Calculations on monoclinic BaLa3Cr3TiO12 (P2/c, #13) with r2SCAN+U yield a mean electron effective mass of 3.90 m_e.
With r2SCAN+U, we obtain for triclinic magnesium vanadium oxide MgV4O10 (P-1, #2) a mean electron effective mass of 3.70 m_e.
Calculations on orthorhombic strontium zinc antimonide Sr2ZnSb2 (Cmc21, #36) with r2SCAN+rVV10 yield a mean electron effective mass of 0.30 m_e.
With r2SCAN+rVV10, we obtain for hexagonal sodium calcium aluminum antimonide Na3Ca3AlSb4 (P63mc, #186) a mean electron effective mass of 0.46 m_e.
With r2SCAN+rVV10, we obtain for monoclinic potassium scandium chromium selenide K2ScCrSe4 (P2/m, #10) a mean electron effective mass of 1.10 m_e.
Calculations on triclinic calcium iron molybdenum oxide Ca3Fe4Mo6O24 (P-1, #2) with r2SCAN+U yield a mean electron effective mass of 8.40 m_e.
With r2SCAN+rVV10, we obtain for monoclinic Ra2HgO2Br2 (C2/m, #12) a mean electron effective mass of 0.45 m_e.
With r2SCAN+rVV10, we obtain for monoclinic thallium barium sulfide Tl2Ba2S3 (C2/m, #12) a mean electron effective mass of 0.72 m_e.
Calculations on rhombohedral SrSn4(PO4)6 (R-3, #148) with r2SCAN meta-GGA yield a mean electron effective mass of 0.57 m_e.
With r2SCAN+rVV10, we obtain for monoclinic rubidium cadmium neptunium telluride RbCdNpTe3 (P21/m, #11) a mean electron effective mass of 0.47 m_e.
Calculations on monoclinic thallium copper thorium selenide Tl2Cu2ThSe4 (C2/m, #12) with r2SCAN+rVV10 yield a mean electron effective mass of 0.61 m_e.
Calculations on monoclinic Cs3(HSeO4)(SeO4) (P21/m, #11) with r2SCAN meta-GGA yield a mean electron effective mass of 0.63 m_e.